According to DFT (r2SCAN), orthorhombic Ca₃RhSn in Fmmm has an energy width ΔE of the hyperbolic window of 0.00 eV and an average interband ε₂ between 800 and 2500 nm of 22. At the DFT (r2SCAN) level, Mg8Ga2Si in C2/m shows an energy width ΔE of the hyperbolic window of 0.00 eV and an average interband ε₂ between 800 and 2500 nm of 33. According to DFT (r2SCAN), hexagonal Sc₃Au₂Sn₃ in P6̄2m has an energy width ΔE of the hyperbolic window of 0.00 eV and an average interband ε₂ between 800 and 2500 nm of 39. At the DFT (r2SCAN) level, rhombohedral SrIrPd₂Al₄ in R3̄m shows an energy width ΔE of the hyperbolic window of 0.00 eV and an average interband ε₂ between 800 and 2500 nm of 21. According to DFT (r2SCAN), rhombohedral KLi₂Cu₂As₂ in R3̄m has an energy width ΔE of the hyperbolic window of 1.27 eV and an average interband ε₂ between 800 and 2500 nm of 6.8. At the DFT (r2SCAN) level, trigonal PtCuGa in P3m1 shows an energy width ΔE of the hyperbolic window of 0.61 eV and an average interband ε₂ between 800 and 2500 nm of 19. At the DFT (r2SCAN) level, tetragonal WNi₉Si₂ in P4/mmm shows an energy width ΔE of the hyperbolic window of 0.00 eV and an average interband ε₂ between 800 and 2500 nm of 48. According to DFT (r2SCAN), hexagonal Ag₂ZnAl₃ in P6₃/mmc has an energy width ΔE of the hyperbolic window of 0.00 eV and an average interband ε₂ between 800 and 2500 nm of 84. According to DFT (r2SCAN), tetragonal SrCu₂Zn₉ in I4₁/amd has an energy width ΔE of the hyperbolic window of 0.00 eV and an average interband ε₂ between 800 and 2500 nm of 51. According to DFT (r2SCAN), monoclinic Y₂NiAu in P2₁/m has an energy width ΔE of the hyperbolic window of 0.00 eV and an average interband ε₂ between 800 and 2500 nm of 37. At the DFT (r2SCAN) level, tetragonal LaPd₂Si₂ in I4/mmm shows an energy width ΔE of the hyperbolic window of 0.00 eV and an average interband ε₂ between 800 and 2500 nm of 26. At the DFT (r2SCAN) level, orthorhombic Y₃Cu₆Ga₅ in Immm shows an energy width ΔE of the hyperbolic window of 0.00 eV and an average interband ε₂ between 800 and 2500 nm of 39. At the DFT (r2SCAN) level, orthorhombic Rh₅ZnB₂ in Immm shows an energy width ΔE of the hyperbolic window of 0.00 eV and an average interband ε₂ between 800 and 2500 nm of 43. According to r2SCAN+rVV10, orthorhombic La₃As₂Se in Immm has an energy width ΔE of the hyperbolic window of 0.00 eV and an average interband ε₂ between 800 and 2500 nm of 0.19. At the DFT (r2SCAN) level, hexagonal Mg₃Rh₂Ag₃ in P6̄2m shows an energy width ΔE of the hyperbolic window of 0.00 eV and an average interband ε₂ between 800 and 2500 nm of 33. According to DFT (r2SCAN), Sc2Mg2Ru in I4/mmm has an energy width ΔE of the hyperbolic window of 0.00 eV and an average interband ε₂ between 800 and 2500 nm of 34.